- gas-phase reaction As(OiPr)3 + H2O → As(OH)(OiPr)2 + iPrOH: transition-state theory on ωB97M-V//PBE0-D3(BJ) (remark: not checked against measurements; the barrier from the reactants' complex may be much higher) log10 of the rate per molecule in s⁻¹ under 100 Pa of the co-reactant (200 °C) -9.1, log10 of the rate per molecule in s⁻¹ under 100 Pa of the co-reactant (300 °C) -7.2, log10 of the rate per molecule in s⁻¹ under 100 Pa of the co-reactant (400 °C) -5.9
- isolated S⁰–Zr⁰ atom pair, lowest-lying state found, rV(r)/(Z_1Z_2) in atomic units: scalar-relativistic r2SCAN (remark: not checked against measurements) screening function (0.2 Å apart) 0.252, screening function (0.25 Å apart) 0.193, screening function (0.3 Å apart) 0.151, screening function (0.35 Å apart) 0.122, screening function (0.4 Å apart) 0.101, screening function (0.45 Å apart) 0.0814
- amorphous SiO2 of low density, one Ne atom, at one cell's bottleneck, centred 2.93 Å from the nearest atom of the undisturbed glass, closest contact Ne to O 2.95 Å, at the transition state: r2SCAN+rVV10 (remark: the glass is a bond-switching model; a lower path may be missing; the top is approximate, as no saddle converged) Bader charge of Ne -0.01 e, largest displacement of an atom of the glass 0.01 Å, strain energy of the glass 0.00 eV
- clean TiN(100), reaction Mo(C6H6)2 → C12H11Mo* + H* (by C-H scission, on the surface's metal atoms) at a full inhibitor layer of aniline (bound by aniline → C6H6N* + ½ H2; 4.5 per nm²), lateral cell area 1.78 nm², under 10 Pa of gas: transition-state theory on optB88-vdW//r2SCAN+rVV10 (remark: not checked against measurements; a spectator ligand has slipped on or left its metal; other bonds change too; with estimated vibrations) log10 of the reverse rate constant in s⁻¹ (250 °C) 12.2
- dissociation of MoF₅(NH₂)⁺ into MoF₅ and NH₂⁺ in the gas phase: ωB97M-V//ωB97X-D3(BJ) (remark: not checked against measurements) dissociation energy at 0 K 2.82 eV
- Hf₀.₅Zr₀.₅O₂:Te (Pca2₁, Te on 6.25% of cation sites), stress-free, single Hf₁₅Zr₁₅Te₂O₆₄ special quasirandom structure, lowest-barrier path found without constraints for polarization reversal in 32 formula units: HSE06 on r2SCAN+rVV10 geometries calculated band gap (at the transition state) 4.54 eV
- gaseous HfCl(OMe)3, name: chlorotrimethoxohafnium: B2GP-PLYP-D3(BJ)//ωB97X-D3(BJ) (remark: not checked against measurements; the ion is at best metastable) anion vertical detachment energy 1.60 eV
- cubic NZr (#225), sheared along [110] on (001), cell otherwise free to relax: r2SCAN shear modulus (at small strain) 126 GPa
- H-terminated Si₀.₅Ge₀.₅(100)-(2×1) (one H per dimer atom), reaction Si-H* + SiMe3(NMe2) → Si-NMe2* + SiHMe3 (SiMe3(NMe2) = (dimethylamino)trimethylsilane), lateral cell area 1.22 nm², under 10 Pa of gas: transition-state theory on rev-vdW-DF2//r2SCAN+rVV10 (remark: this method missed its lab check on sticking probabilities; one random arrangement of the alloy; with estimated vibrations) log10 of the net rate per site in s⁻¹, ignoring competing reactions (150 °C) -13.2, log10 of the net rate per site in s⁻¹, ignoring competing reactions (250 °C) -11.0, log10 of the net rate per site in s⁻¹, ignoring competing reactions (350 °C) -9.5, log10 of the net rate per site in s⁻¹, ignoring competing reactions (450 °C) -8.4
- reaction CuI* + Si(CH3)3* → Cu* + SiI(CH3)3* on Cu(111): harmonic transition-state theory on r2SCAN+rVV10//rev-vdW-DF2 (remark: the same calculation in rev-vdW-DF2 missed its lab check on barriers; close to its periodic image, so may depend on the cell's size; the saddle is only one stage's, and another may be higher; DFT didn't follow the whole path) log10 of the forward rate constant in s⁻¹ (200 °C, per site at unit coverages) -5.1, log10 of the forward rate constant in s⁻¹ (300 °C, per site at unit coverages) -2.0, log10 of the forward rate constant in s⁻¹ (400 °C, per site at unit coverages) 0.2, log10 of the backward rate constant in s⁻¹ (300 °C, per site at unit coverages) 6.8
- hexagonal Ru (#194), sheared along [11̄00] on (0001), cell otherwise free to relax: r2SCAN strain energy (at 17.5% shear strain) 178.1 meV/atom
- glassy InGaZnO₄, O atom (bonded to 1 In, 1 Ga and 1 Zn at 1.93 to 2.07 Å), quenched sample no. 5, free of defects: HSE06 on r2SCAN geometries (remark: such values missed their lab check; a learned potential made the glass; the sign means little, as η is near 1) quadrupole coupling C_Q of ¹⁷O 3.30 MHz